Simulation summary

Within optB88-vdW, monoclinic barium silver iridium fluoride BaAg₂IrF₈ [P2/m] (remark: doubtful: it includes the strain energy of another functional's geometry) is found to have a heat of formation of -2.25 eV per atom.

orthorhombic intermetallic Li₂Ga₃AlIn₂ [Immm] was studied in hybrid DFT (HSE06), where its heat of formation equals -0.10 eV per atom.